Calculated properties

1. wurtzite GaN (space group P63mc), Pd on Ga's site, charge 0, spin 3/2, about C3v symmetry, nucleus: N with 3 Ga at 1.93 to 1.94 Å and 1 Pd at 2.09 Å, 2.09 Å from the atom with the most spin, mean of 4 alike: PBEsol on HSE06 geometries isotropic hyperfine parameter A_iso of ¹⁴N 8.72 MHz, axial part b of the ¹⁴N hyperfine interaction (A∥ = a_iso + 2b) 3.74 MHz, quadrupolar coupling constant C_Q for nitrogen-14 0.80 MHz, net spin within the atom's Voronoi cell 0.320 electrons
2. wurtzite aluminum nitride, iridium at the aluminum position, charge -2, spin 1, about C3v symmetry, nucleus: N with 3 Al at 1.82 to 1.83 Å and 1 Ir at 2.25 Å, 2.25 Å from the atom with the most spin, mean of 3 alike: DFT-HSE06 isotropic hyperfine parameter A_iso of ¹⁴N 7.96 MHz, axial part b of the ¹⁴N hyperfine interaction (A∥ = a_iso + 2b) 1.81 MHz, quadrupolar coupling constant C_Q for nitrogen-14 1.22 MHz, EFG asymmetry parameter η 0.12, net spin within the atom's Voronoi cell 0.081 electrons, atomic s spin population ρ_s (PAW sphere) 0.006 electrons